DFT results

[MACE-MPA-0 (machine-learned potential)] YSc2Al2GaN6 (space group C2): E_f = -1.22 eV/atom
[PBE+rVV10L] ST12 Ge, (001) slab, 8.9 Å film, hydrogen-capped: calculated minimum direct band gap = 1.334 eV